Simulation summary

Formula, Case, Method, F–Al distance for the extra bond between the two reactants [Å], Mayer bond order of the additional F–Al bond between the two reactants, Hirshfeld fragment charge (first reactant) [e], net spin population on the first reactant fragment
post-reaction complex of the ligand exchange MoF5 + AlCl3 → MoClF4 + AlCl2F in the gas phase, total electron spin 1/2, ωB97X-V, 1.80, 0.62, 0.02, 0.89